According to r2SCAN meta-GGA, an In atom (bonded to 5 O; 3.64 Å from the defect) at an O vacancy holding two H (charge +2; as one H on metal and a hydroxyl; the missing O was bonded to 3 Ga; nearest metals Ga at 1.8 Å, Ga at 2.3 Å, Ga at 2.7 Å, Ga at 3.0 Å and Ga at 3.0 Å) in amorphous In-Ga oxide (In:Ga = 1:2) (remark: not checked against measurements; a learned potential made the glass; without the cell's charged background, about 0.2 eV higher per unit of positive charge; with the core hole its sign may differ) has an initial-state In 1s binding-energy shift (relative to its element's mean in the defect-free film) of 0.35 eV and an initial-state In 1s binding-energy shift (relative to the same atom without the defect) of 0.10 eV.
At the r2SCAN meta-GGA level, an In atom (neighbours O at 2.07, 2.12, 2.15 and 2.18 Å; H at 1.84 Å; nearest metal Zn at 3.23 Å; 1.84 Å from the defect) at an O vacancy holding two H (charge 0; as two H on metals; the missing O was bonded to 3 In and 1 Zn; nearest metals In at 2.0 Å, In at 2.1 Å, In at 2.4 Å, Zn at 2.7 Å and In at 3.3 Å) in non-crystalline In-Zn oxide of metal composition In:Zn = 2:1 (remark: not checked against measurements; a learned potential made the glass; with the core hole its sign may differ) shows an initial-state In 1s binding-energy shift (relative to its element's mean in the defect-free film) of 0.23 eV and an initial-state In 1s binding-energy shift (relative to the same atom without the defect) of 0.07 eV.
At the r2SCAN meta-GGA level, an In atom (neighbours O at 2.07, 2.13, 2.18 and 2.19 Å; H at 1.85 Å; nearest metal In at 3.15 Å; 1.85 Å from the defect) at an O vacancy holding two H (charge 0; as two H on metals; the missing O was bonded to 3 In; nearest metals In at 2.0 Å, In at 2.1 Å, In at 2.2 Å, In at 3.3 Å and Zn at 3.3 Å) in amorphous In-Zn oxide (In:Zn = 5:1) (remark: not checked against measurements; a learned potential made the glass; with the core hole its sign may differ) shows an initial-state In 1s binding-energy shift (relative to its element's mean in the defect-free film) of 0.63 eV and an initial-state In 1s binding-energy shift (relative to the same atom without the defect) of 0.48 eV.